{"formula": "gaseous CCl3Br", "case": "name: bromotrichloromethane", "xc": "ωB97M-V//ωB97X-D3(BJ)", "Br 4p component of the MO hosting the attached electron after geometry relaxation of the anion [%]": 56, "C 2p component of the MO hosting the attached electron after geometry relaxation of the anion [%]": 18, "Cl 3p component of the MO hosting the attached electron after geometry relaxation of the anion [%]": 12, "C 2s component of the MO hosting the attached electron after geometry relaxation of the anion [%]": 9, "proportion of the additional electron's orbital in the relaxed negative ion not described by the free atoms' occupied shells [%]": 4}